compound	system	functional	remark	result
amorphous SiO2 with an amorphous La2O3 overlayer	mean line of the regular Si atoms inside the amorphous SiO2 in a stack	PBEsol on HSE06 geometries	one small model of the interface; the frozen core made Si's shifts 12% too large in test molecules	standard deviation over atoms of the initial-state Si 2p shift 0.11 eV
cyclo[CH(SiCl)CHCHCHCH](ads) → cyclo[CH(Si)CHCHCHCH](ads) + Cl(ads) on the Ni-terminated (100) surface of δ-Ni2Si, indexed with b < a < c	-	harmonic transition-state theory on RPBE//rev-vdW-DF2	no saddle, as the path falls straight to the products	log10 of the forward rate constant in s⁻¹ (200 °C) 12.1; log10 of the forward rate constant in s⁻¹ (300 °C) 12.1; log10 of the forward rate constant in s⁻¹ (400 °C) 12.1; log10 of the backward rate constant in s⁻¹ (300 °C, per site at unit coverages) 10.1
dehydrated a-SiO2 (strained, exposed Si sites, 1.4 free OH nm⁻²)	C atom (bonded to 2 H, C and S) of intact adsorbed EtSH, surface coverage 0.69 nm⁻²	r2SCAN on r2SCAN+rVV10 geometries	one small patch, and a learned potential made the glass; the surface is metastable, as it has a lower form; at best metastable, as a reacted form is lower	Bader charge of C (ground state) -0.10 e; Bader charge of C (with the core hole, counting its charge) -1.09 e; adsorbate's gain of Bader electrons with the core hole (which overstates the charge transfer) 0.14
zinc-blende ZnS(110), with one H2S for each top Zn, a third of them split into SH and H	O atom (in ClMoO2; bonded to Mo; accepting an H bond from S; one of 2 alike) of the adsorbed product of the step S-H* + MoO2Cl2 → S-MoO2Cl* + HCl, surface coverage 0.82 nm⁻²	PBEsol ΔSCF on r2SCAN+rVV10 geometries	its lab check passed, but had no case like this; the surface is metastable, as it has a lower form; the product may have lower forms; less sure, as electrons probably drifted into a level that the hole pulls down	core-level O 1s binding energy (from the vacuum level of the adsorbate-free surface, calibrated to one measured line) 535.62 eV
freestanding (101)-oriented tetragonal HfO2 (P42/nmc) thin film with a thickness of 6 cation layers	indexed on a 3.6 × 3.6 × 5.2 Å cell, bare, doped with 1 Zr for Hf per 45 Å² cell, dopants in the middle layers	r2SCAN+rVV10	not checked against measurements; the doped film is only metastable; the k-mesh can miss a band edge	ionisation energy (mean of both faces) 7.16 eV; electron affinity (mean of both faces) 2.52 eV; calculated band gap (counting any surface states) 4.64 eV
reaction Al(CH3CH(CH2)CH3)(EtCp)* → Al(EtCp)* + CH3CH(CH2)CH3* on Al/Ir-terminated IrAl(110)	-	rev-vdW-DF2	a much lower path may exist	Al-C distance in the transition state (breaking bond) 2.52 Å; magnitude of the transition state's imaginary frequency (rigid slab) 173 cm-1; net Bader charge on the adsorbate in the transition state 0.57 e; zero-point correction to the forward barrier -0.09 eV
the gas-phase dissociative ionization e⁻ + ZrCpH3 → ZrCpH2⁺ + H + 2 e⁻	-	B2GP-PLYP-D3(BJ)//ωB97X-D3(BJ)	not checked against measurements	thermochemical threshold energy at 0 K 9.30 eV
Zn(acac)* → Zn* + acac* on the Rh(111) surface	acac: acetylacetonate	r2SCAN+rVV10//rev-vdW-DF2	this method puts whole depositions too far uphill; the slab's lower magnetic state isn't used	reaction energy (each species adsorbed separately) 0.13 eV
gaseous MoF5Cl	name: chloropentafluoromolybdenum	ωB97M-V//ωB97X-D3(BJ)	-	change in the cation's energy on relaxing from the neutral's geometry -1.38 eV; change in the anion's energy on relaxing from the neutral's geometry -0.42 eV
O2 adsorbed on bare TiN(111), ending in Ti	coverage 1.08 per nm², reacted: split into 2 × O (on Ti), 1 O-O bond opened	RPBE	the same calculation in r2SCAN+rVV10 missed its lab check; the program warned about an electronic state; may include a change of the slab's magnetic state; the slab's magnetism is unchecked	reactive adsorption energy from the gas (negative if exothermic) -10.24 eV
step in which adsorbed SiH4 and adsorbed Cl react to give adsorbed SiH3 and adsorbed HCl on W(110)	-	harmonic transition-state theory on optB88-vdW//rev-vdW-DF2	the same calculation in rev-vdW-DF2 missed its lab check on barriers; only an estimate, as no saddle converged	log10 of the forward rate constant in s⁻¹ (200 °C, per site at unit coverages) -8.0; log10 of the forward rate constant in s⁻¹ (300 °C, per site at unit coverages) -4.1; log10 of the forward rate constant in s⁻¹ (400 °C, per site at unit coverages) -1.3; log10 of the backward rate constant in s⁻¹ (300 °C, per site at unit coverages) 11.6
bare monoclinic HfO2(-111)	surface Hf atom (bonded to 6 O and H; 1.1 Å below the adsorbate-free surface's top heavy atom) beside intact adsorbed B2H6, coverage 0.76 per nm²	HSE06 ΔSCF on r2SCAN+rVV10 geometries	its lab check passed, but had no case like this; at best metastable, as a reacted form is lower; less sure for a transition metal in a compound	core-level Hf 4f7/2 binding-energy shift (relative to the substrate's own line) 0.25 eV